First-principles data

O2 adsorbed on a bare InAs(110) slab, coverage 0.64 per nm², intact by r2SCAN+rVV10 (remark: a bond of the surface opens) → shortest bond from adsorbate O to surface In 2.15 angstrom, shortest bond from adsorbate O to surface As 1.86 angstrom, largest change in O-O bond length on adsorption 0.295 angstrom